DFT results

At the HSE06 hybrid DFT level, the aluminum–tungsten complex (Al_Hf–W_Hf) in ZrHfO4 (Pc) (polar orthorhombic phase, Hf and Zr in alternate (001) planes, charge 0, spin 1/2, about C1 symmetry, nucleus: Al with 6 O at 1.89 to 2.13 Å, part of the defect, 3.76 Å from the atom with the most spin) (remark: the isotropic part lacks core polarization) shows a principal ²⁷Al hyperfine value (smallest in size) of 0.46 MHz, a principal ²⁷Al hyperfine value (middle in size) of -0.63 MHz and a principal ²⁷Al hyperfine value (largest in size) of -0.66 MHz.
At the RPBE-D3//r2SCAN+rVV10 level, Ru(EtCp)2 adsorbed on fluorinated rutile TiO2(110), with 5.2 terminal F and 5.2 bridging F per nm² (intact molecule, surface coverage 0.87 nm^-2) (remark: not checked against measurements; the gap nearly closes, so it's sensitive to the cell and method; depends on the slab's thickness; the surface is metastable, as it has a lower form) shows an adsorption energy (negative if bound) of -1.38 eV.
According to LDA + Kubo-Greenwood on PBEsol geometries, Ar randomly substituted for Rh in Rh (Fm-3m) (c = 5.8/100 per lattice site, no phonons, direction-averaged) has a residual resistivity of 22.7 μΩ cm and a residual resistivity per defect concentration of 3.9 μΩ cm per % of sites.
According to r2SCAN on PBEsol geometries, Cl randomly substituted for Al in Al2Cu (I4/mcm) (concentration 9% on the aluminum sublattice, 6.2 per 100 sites overall) (remark: the lattice partly rebuilt itself on relaxing) has a rough share of the projected density of states at the Fermi level (on Cu) of 55 %, a rough share of the projected density of states at the Fermi level (on Al) of 41 % and a rough share of the projected density of states at the Fermi level (on Cl) of 5 %.
At the r2SCAN+rVV10 level, 2H-MoTe2:Ru (P63/mmc, [Ru] = 5.4×10²⁰ cm⁻³, 4.17% of Mo sites) (bulk layered crystal, periodic array of neutral dopants, at the undoped r2SCAN+rVV10 lattice, site symmetry mm2) (remark: not checked against measurements; another form is close in energy, and other methods may prefer it) shows a mean nearest-neighbor distance of Ru of 2.668 Å, a shortest nearest-neighbor distance of Ru of 2.590 Å, a longest nearest-neighbor distance of Ru of 2.707 Å, a displacement of Ru from the lattice site of 0.33 Å, a mean nearest-neighbor distance of the replaced atom in the undoped host of 2.722 Å and a mean linear lattice strain if the cell were freed of 0.027 %.
At the r2SCAN ΔSCF on r2SCAN+rVV10 geometries level, a surface O atom (bonded to 2 H; accepting an H bond from O, donating an H bond to O, donating an H bond to S; 0.7 Å above the adsorbate-free surface's top heavy atom) beside reacted EtSH (split into C2H5S (on Zn) and H2O (with OH from the slab, with no bond to the surface)) on hydroxylated wurtzite ZnO(10-10), with 3.0 terminal OH, 3.0 bridging OH and 3.0 H2O per nm² (coverage 0.75 per nm²) (remark: its lab check passed, but had no case like this; other products may be lower) shows a core-level O 1s binding energy (from the vacuum level of the adsorbate-free surface, calibrated to one measured line) of 536.85 eV, a core-level O 1s binding-energy shift (relative to the substrate's own line) of 1.90 eV, an initial-state part of the O 1s shift (relative to the substrate's own line) of 0.02 eV and a final-state (screening) part of the O 1s shift (relative to the substrate's own line) of 1.88 eV.
According to LAK on r2SCAN geometries, an O atom (bonded to 4 In; 3.21 Å from the defect) at an O vacancy holding one H (charge +1; as H on metal; the missing O was bonded to 4 In; nearest metals In at 2.3 Å, In at 2.4 Å, In at 2.5 Å, In at 2.6 Å and In at 3.5 Å) in amorphous In2O3 (a-In2O3) (remark: such values missed their lab check; a learned potential made the glass) has a quadrupole coupling C_Q of ¹⁷O of 2.07 MHz.
At the r2SCAN meta-GGA level, an O atom (bonded to 2 In and 1 Ga; 3.97 Å from the defect) at interstitial H (charge -1; as H on metal; nearest metals In at 1.9 Å, In at 2.0 Å, Zn at 2.5 Å, In at 3.0 Å and In at 3.6 Å) in amorphous In-Ga-Zn oxide (In:Ga:Zn = 10:1:1) (remark: such values missed their lab check; a learned potential made the glass; usually not the lowest form at this charge) shows a quadrupole coupling C_Q of ¹⁷O of 5.46 MHz and a field-gradient asymmetry η of 0.24.
At the r2SCAN meta-GGA level, an added sulfur atom in amorphous Ti37Al27C36 (mean of cells, lowest-energy site at occupancy 0.5, equilibrated with ideal spin-triplet S2 gas) (remark: not checked against measurements; a site's energy may be too low, if the glass itself settled; a cell of the glass isn't fully settled; a most stable site has a host atom moved to another place, and a lower one may have been missed; the glass itself settled at a site, which makes this unsure; a learned potential made the glass) shows a log10 of the gas pressure in bar (25 °C) of -64.1, a log10 of the gas pressure in bar (100 °C) of -49.2 and a log10 of the gas pressure in bar (400 °C) of -22.9.
According to r2SCAN meta-GGA, a Ga atom (bonded to 4 O; 3.31 Å from the defect) at an O vacancy holding one H (charge -1; as H on metal; the missing O was bonded to 2 In, 1 Ga and 1 Zn; nearest metals Ga at 1.9 Å, Zn at 2.1 Å, In at 2.2 Å, In at 2.4 Å and In at 3.6 Å) in In-Ga-Zn oxide (amorphous, 3:2:1 metal atomic ratio) (remark: such values missed their lab check; a learned potential made the glass; it may ionize in a larger cell; metals trap two of the electrons, and in HSE06 such forms are almost never as stable as charge +1) has a quadrupole coupling C_Q of ⁷¹Ga of 16.0 MHz and a field-gradient asymmetry η of 0.31.
At the rev-vdW-DF2 level, the reaction ScCl3* + SiCl3* → ScCl2* + SiCl4* on Sc/Si-terminated ScSi(010) (axes c < a < b) (remark: this method missed its lab check; only an estimate, as no saddle converged; a reactant or product has no intact minimum; further bonds break past the saddle) shows an activation barrier from the separately adsorbed reactants of 4.16 eV.
At the r2SCAN on HSE06 geometries level, N on As's site next to interstitial H in zinc-blende GaAs (F-43m) (charge 0, spin 1/2, about C3v symmetry, nucleus: As with 4 Ga at 2.43 to 2.45 Å, 2.43 Å from the atom with the most spin, mean of 3 alike) (remark: the isotropic part lacks core polarization; in a test radical the isotropic part was over 25% off the all-electron value) shows an isotropic ⁷⁵As hyperfine coupling a of 75.1 MHz and an axial ⁷⁵As hyperfine coupling b (A∥ = a + 2b) of 14.6 MHz.
At the RPBE//r2SCAN+rVV10 level, the reaction As(CH3)3(g) → As(CH3)2* + CH3* (dissociative adsorption; As(CH3)2 goes to the P atom and CH3 to the Ga atom) at two bonded surface atoms (bare Ga and bare P) on clean (110)-oriented GaP surface (1.25 nm² supercell) (remark: r2SCAN+rVV10 missed its lab check on barriers; a higher saddle may lie on the way) shows an activation barrier (from the adsorbed state) of 2.33 eV, a transition-state energy (relative to the separated reactants) of 2.07 eV and a reverse barrier of 2.10 eV.
At the HSE06 hybrid DFT level, interstitial H near the interface of HfO2/SiO2 on Si0.75Ge0.25(001) strained to Si (1.4 Å into the amorphous SiO2 from interface 4, the lower (001) face of Si0.75Ge0.25 against SiO2, bonded to 1 Si at charge +1, bonded to 1 Si at charge -1) (remark: one site in one model; shallow levels aren't counted; its rebonding leaves an atom further out short of a bond) shows a stable charge with the Fermi level at the VBM of Si0.75Ge0.25 of 1 e and a stable charge with the Fermi level at the CBM of Si0.75Ge0.25 of -1 e.
At the TASK on r2SCAN geometries level, heavily As-doped Si3Ge (P-4m2) with 0.521% substitution on the Si sublattice (1.9×10²⁰ cm⁻³) (ordered alloy, neutral dopant supercell, mm2 site bonded to 2 Si and 2 Ge, cell not relaxed after doping (undoped r2SCAN lattice), no spin-orbit) (remark: not checked against measurements; another form is close in energy, and other methods may prefer it) shows an energy of the conduction valley at 0.33 of the way from Γ to Z relative to the band edge (undoped host) of 0.254 eV and a change on doping in the energy of the conduction valley at 0.33 of the way from Γ to Z relative to the band edge of -0.002 eV.
According to r2SCAN meta-GGA, a Zn atom (neighbours O at 1.99, 1.99, 1.99 and 2.07 Å; H at 1.78 Å; nearest metal Zn at 2.93 Å; 1.78 Å from the defect) at an O vacancy with one H 2.9 Å away (charge -1; as H on metal; the missing O was bonded to 1 In and 3 Zn; the metals nearest to the vacant site are Zn at 1.5 Å, Zn at 1.6 Å, Zn at 1.9 Å, In at 2.7 Å and In at 2.9 Å) in amorphous indium-zinc oxide (1:2 In:Zn) (remark: such values missed their lab check; a learned potential made the glass; metals trap two of the electrons, and in HSE06 such forms are almost never as stable as charge +1) has a quadrupole coupling C_Q of ⁶⁷Zn of -11.5 MHz and a field-gradient asymmetry η of 0.82.